Computed values

[RPA, on RPBE's structures] rhombohedral ZrNiZn4 [R3m, #160], (10-11) slab, sites: 1: adsorption energy ΔE_ads of S at the random-phase approximation (RPA) level = -1.73 eV
[RPA, on RPBE's structures] orthorhombic Fe2Ir [Cmcm, #63], (0 1 0) slab, sites: 1: adsorption energy ΔE_ads of S at the random-phase approximation (RPA) level = -1.62 eV